## NaBa4Lu3H6O6 (P21/c)
r2SCAN results
E_form: -2.13 eV atom⁻¹

## pyrite-type platinum diarsenide, temperature: 300, doping: 20
scattering in proportion to the density of states in r²SCAN with spin-orbit coupling results
Seebeck coefficient at 300 K and an electron concentration of 10²⁰ cm⁻³ with a scattering rate proportional to the density of states: -16 μV K⁻¹
Seebeck coefficient at 300 K and a hole concentration of 10²⁰ cm⁻³ (scattering rate proportional to the DOS): 100 μV K⁻¹